Simulation summary

LDA predicts that an α-In₂Se₃/α-In₂Se₃ bilayer (top layer fourfold side up, bottom layer fourfold side down) undergoing interlayer translation from AbBcA BaCcB to AbBcA CbAaC (under a normal load of 1 GPa, stacking sequence read from the bottom, uppercase = anion) (remark: not checked against measurements; a layer's own planes slip at some shifts, so it may keep its form only by symmetry; a change to the β form may be easier than sliding) has a barrier to relative in-plane translation of the layers of 37.48 meV per unit cell and an interlayer sliding barrier per unit area of 2.730 meV Å⁻².